[MACE-MPA-0 (machine-learned potential)] TiTaCN [R3m]: E_form = -1.14 eV/atom
[rev-vdW-DF2] SnZnO₂ [No. 74]: E_form = -1.29 eV/atom
[GGA-PBE] TaSbS₅ [No. 63]: E_form = -0.07 eV/atom
[LDA] SnSi5Ge6 [P3m1] (remark: doubtful: it includes the strain energy of another functional's geometry): E_form = 0.07 eV/atom
[GGA-PBE] ZnMgSe₂ [No. 156]: E_form = -0.97 eV/atom
[GGA-PBEsol] WCrMg₂O₈ [No. 38]: E_form = -2.31 eV/atom
[GGA-PBEsol] MnLa₂N₂Cl₂ [No. 139]: E_form = -1.65 eV/atom
[MACE-MPA-0 (machine-learned potential)] NiGeAs [F-43m]: E_form = -0.12 eV/atom
[MS2] HfTi₂CN₂ [No. 164] (remark: doubtful: it includes the strain energy of another functional's geometry): E_form = -1.52 eV/atom
[PET-OMat-S (machine-learned potential)] SnSi6Ge7 [R3]: E_form = 0.04 eV/atom
[GGA-PBEsol] cubic TiSnO₃: E_form = -2.28 eV/atom
[GGA-PBEsol] SiGeO4 [Cmmm]: E_form = -2.15 eV/atom